{"formula": "Si-I", "case": "Fe_i–Ge_Si pair, charge +1, spin 3/2, about Cs symmetry, nucleus: Si with 4 Si at 2.33 to 2.35 Å, 4.8 Å from the atom with the most spin", "xc": "DFT-HSE06", "remark": "the isotropic part lacks core polarization", "A_iso(²⁹Si) [MHz]": -5.75, "²⁹Si anisotropic hyperfine parameter b (with A∥ = a + 2b) [MHz]": -1.08}
{"formula": "an O vacancy near the interface of amorphous Al2O3 on amorphous InGa3Zn2O8", "case": "4.0 Å into the amorphous Al2O3 from interface 2, at a site bonded to 3 Al, Fermi level at the VBM of amorphous InGa3Zn2O8, against O2 molecules", "xc": "DFT-r2SCAN", "remark": "one site in one model; the defect moves or rebonds away from this site; a lower structure may be missing; not checked against measurements", "formation energy, charge state +2 [eV]": -0.38}
{"formula": "IrO2/GaN/IrO2 stack in short circuit ((0001)-oriented wurtzite film, O-terminated (101) electrodes)", "case": "single polar domain, 8 cation layers thick, IrO2 (rutile structure) strained to the film's in-plane lattice", "xc": "PBEsol on r2SCAN+rVV10 geometries", "remark": "not checked against measurements; the electrode is strained by up to 5.6%; an interface reacted", "out-of-plane internal field E_int in the film (positive if parallel to the polarization) [MV/cm]": 3.3}
{"formula": "Ni3Si", "sg": "Pm-3m", "case": "interstitial B, most stable site, B next to 6 Ni", "xc": "DFT-r2SCAN", "QTAIM atomic charge q(B) [e]": 0.01, "V_Bader(B) [Å3]": 5.4}
{"formula": "gaseous PtO(OH)", "case": "name: hydroxooxoplatinum", "xc": "ωB97X-D3(BJ)", "Hirshfeld atomic charge of Pt [e]": 0.36, "charge from Hirshfeld population analysis on the lone O bound to the central Pt [e]": -0.23, "net Hirshfeld charge of the hydroxide ligand [e]": -0.14, "Pt Hirshfeld spin population": 0.41, "Hirshfeld spin density on the terminal O of the central Pt atom": 0.60, "Hirshfeld spin density on the hydroxide ligand": -0.01}
{"formula": "ordered In0.125Al0.875N", "sg": "Cm", "case": "Fe_In center, chemically ordered alloy", "xc": "DFT-HSE06", "remark": "this method missed its lab check", "highest stable defect charge state [e]": 1, "lowest stable defect charge state [e]": -1}
{"formula": "B20 CoSi(001) / 7 atomic planes of Ti-terminated rock-salt TiN(111) / B20 CoSi(001) junction", "case": "bottom-to-top order, 5:12:5 commensurate interface supercell (surface cells per layer), max. strain 2.4%, layer-to-layer twist of close-packed rows 7°, then 7°", "xc": "LDA + Landauer transport", "remark": "the same calculation in r2SCAN missed its lab check on sharp joins of pure metals; an idealized interface; may not be converged; sensitive to the cell, as the crystal has few channels; its magnetic state is unsure", "Sharvin-corrected specific resistance [fΩ m²]": 44.4, "average electron reflection coefficient [%]": 77.1, "Landauer–Büttiker conductance per unit area [×10¹⁵ S/m²]": 0.01737}
{"formula": "amorphous MoO3 with 4.1 OH/nm² (model of the native oxide on Mo)", "case": "MoCl5 adsorbed on a full inhibitor layer of aniline (bound by aniline + OH* → C6H6N* + H2O; 2.7 per nm²), less one molecule per cell,, 1.46 nm² slab cell, gas phase at 10 Pa", "xc": "transition-state theory on r2SCAN+rVV10", "remark": "not checked against measurements; one patch of a glass that a learned potential made; with estimated vibrations", "log10(θ) at adsorption-desorption equilibrium for the intact molecule, 400 °C, reactions ignored": -0.5}
{"formula": "bare AlN(10-10)", "case": "F atom (bonded to Al of the surface; F-surface Al 1.68 Å) of reacted SF6 (split into F3S (on N) and 3 × F (on Al)), coverage 1.08 per nm²", "xc": "r2SCAN on r2SCAN+rVV10 geometries", "remark": "other products may be lower", "ground-state QTAIM charge of F [e]": -0.87, "Q_Bader of F (final state, incl. core-hole charge) [e]": -0.01, "ΔN_Bader of the adsorbate (core-hole state minus ground state, overestimates charge transfer)": 0.13}
{"formula": "gaseous W(NH2)2", "case": "name: diamidotungsten", "xc": "ωB97X-D3(BJ)", "remark": "a ground state's spin is unsure", "centre-to-ligand W–N distance [Å]": 1.977, "angle N-W-N [degrees]": 143}
{"formula": "alpha-Al2O3", "sg": "R-3c", "case": "Cl on O's site next to a vacancy of Al, charge -1, spin 1/2, about C1 symmetry, nucleus: Al with 6 O at 1.85 to 1.97 Å, 4.0 Å from the atom with the most spin", "xc": "DFT-HSE06", "e²qQ/h of ²⁷Al [MHz]": 2.22, "EFG asymmetry (V_xx − V_yy)/V_zz": 0.74, "spin-up minus spin-down electron count in the atom's Voronoi cell [electrons]": 0.005, "PAW-sphere s spin population of the atom [electrons]": 0.001, "p-orbital spin population in the atom's PAW sphere [electrons]": 0.002, "integrated d spin density inside the atomic PAW sphere [electrons]": 0.002}
{"formula": "SiCl2F surface species on a NiSi2(111) slab with silicon termination", "xc": "RPBE//rev-vdW-DF2", "remark": "the same calculation in rev-vdW-DF2 missed its lab check", "formation energy (gas-phase reference states: HF, SiH4, HCl, H2) [eV]": -2.74}
{"formula": "Nb(110) with a terrace F density of 7.3 per nm²", "case": "etch step *NbO + *F → NbOF(g) (the Nb is an adatom, and takes F from the terrace), in-plane supercell area: 1.23 nm2", "xc": "r2SCAN+rVV10", "QTAIM charge of the reacting F atom in the transition state [e]": -0.79}
{"formula": "aqueous SiF3-CH2CH2SiH3 + H2O reaction (Si–C cleavage, cluster model of SiC or SiCO)", "case": "neat H₂O, associative path, 3 added explicit H₂O", "xc": "LC-ωPBE-D3(BJ)/SMD//B3LYP-D4", "remark": "this method missed its lab check", "Gibbs energy change ΔG for forming the prereaction complex from the separated reactants at 25 °C [kJ mol⁻¹]": 22.9, "relative Gibbs free energy of TS1 (Si-O bond forming and 2 H transfers, 25 °C, separated reactants set to zero) [kJ mol⁻¹]": 55.1, "ΔG of the adduct intermediate with respect to the separate reactants at 25 °C [kJ mol⁻¹]": 30.1, "Gibbs energy at 25 °C of the second activated complex (Si–C bond scission and 3 hydrogen transfers) taking the separated reactants as zero [kJ mol⁻¹]": 143.9, "Gibbs energy ΔG of the post-reactive complex relative to the reactants at infinite separation (25 °C) [kJ mol⁻¹]": -61.7}
{"formula": "amorphous Ga-Zn oxide (Ga:Zn = 1:1)", "case": "Ga atom (bonded to 6 O; to 5 O without the defect; 3.49 Å from the defect) at an O vacancy (charge 0; the missing O was bonded to 1 Ga and 2 Zn; nearest metals Ga at 1.4 Å, Zn at 1.6 Å, Zn at 2.2 Å, Ga at 3.1 Å and Ga at 3.5 Å)", "xc": "LAK on r2SCAN geometries", "remark": "such values missed their lab check; a learned potential made the glass", "gallium-71 quadrupolar coupling C_Q [MHz]": -17.8}
{"formula": "water attack on cluster-modeled SiO2 (Si(OH)3-OSi(OH)3) with Si-O bond rupture in aqueous solution", "case": "1 further explicit water, in pure water, associative path", "xc": "ωB97M-V/SMD//B3LYP-D4", "remark": "this method missed its lab check", "Gibbs free energy barrier at 25 °C (largest rise from the reactants or any preceding minimum) [kJ mol⁻¹]": 108.0, "base-10 logarithm of the per-bond Eyring rate (s⁻¹) in neat water at 25 °C": -6.1}